Calculated properties

- WMo₃S₆Se₂ (Cm, monoclinic), Bi-for-Mo substitution (site 3 of 3), on 1 of 6 sublattice sites: r²SCAN+D3(BJ) a 25.40 Å, length of lattice vector b 3.302 Å, lattice parameter c 5.727 Å, avg. dopant–NN distance (6 neighbors) 2.654 Å, change in average atomic volume 5.396 %
- RuRhCo₂ (P4/mmm, tetragonal): MACE-MPA-0 (machine-learned potential) G_Hill 124.1 GPa, isotropic Young's modulus in the Voigt–Reuss–Hill (VRH) scheme 316.0 GPa, C11 416.1 GPa, C12 110.5 GPa, C13 178.8 GPa, C33 319.7 GPa
- CoPtSi4 (P4/mmm), (101) surface, 9.6 Å film: LDA workfunction 5.1 eV
- Hf₂CN (P-3m1, trigonal), neutral Hf vacancy, 36-atom simulation cell: BLYP density of states N(E) averaged over approximately EF ± 0.4 eV 0.283 states/eV per atom
- WC-type WN(11-20), slab thickness = 7.1 Å: PBE computed E_gap 0.0 eV
- Zr₂Ti₃N₅(100) (C2/m, monoclinic), slab thickness = 4.5 Å: PBE density of states N(E) averaged over approximately EF ± 0.2 eV 0.485 states/eV per atom
- Ba₂ScTaO₆ (P4/mmm, tetragonal), neutral Sc antisite on the Ba site, 30-atom simulation cell: PBEsol avg. 1NN radial relaxation around the defect (+ outward, − inward) -0.061 Å, greatest distance moved by any host atom 0.452 Å
- LiCdPO₄ (C2, monoclinic), Ag-for-Cd substitution, doped at 1 in 5, biaxially strained by +1.6% in the (110) plane: PBE net spin magnetisation per cell 1 Bohr magnetons, maximum spin magnetic moment on a single atom 0.378 Bohr magnetons
- WNi4 (I4/m), (001) surface, 5.3 Å film: PBE workfunction 4.8 eV
- InGa₃O₆ (Cm, monoclinic), neutral Ga vacancy (site 3 of 3), 30-atom simulation cell, with respect to the elemental phases: MACE-MPA-0 (machine-learned potential) ΔEf 9.4 eV
- Cd₄Mg₃ZnTe₈ (I-4m2, tetragonal): RPBE formation enthalpy -0.6 eV per atom
- TaNbC₂(11-20) (P-6m2, hexagonal), slab thickness = 6.1 Å: PBE γ_surf 2.4 J m⁻²